Formula; Case; Method; Remark; Principal ³¹P hyperfine value (smallest in size) [MHz]; Principal ³¹P hyperfine value (middle in size) [MHz]; Principal ³¹P hyperfine value (largest in size) [MHz]
zinc blende gallium phosphide; H(i)-Va(P) complex, charge -1, spin 1/2, about Cs symmetry, nucleus: P with 4 Ga at 2.35 to 2.42 Å, 5.78 Å from the atom with the most spin, mean of 2 alike; HSE06 hybrid DFT; the isotropic part lacks core polarization; 65.7; 66.6; 94.1